r2SCAN ΔSCF on r2SCAN+rVV10 geometries run on bare h-La2O3(0001), C atom (in C2H6N; bonded to 3 H and N, and to La of the surface; C-N 1.47 Å, C-surface La 3.06 Å) of the adsorbed product of the step Hf(NMe2)4 → Hf(NMe2)3* + NMe2*, 0.83 nm⁻² coverage (remark: not checked against measurements; the product may have lower forms) finished: ΔBE_initial(C 1s) vs. C bonded to 3 H and N in gas-phase Hf(NMe2)4, 8-atom mean = 0.20 eV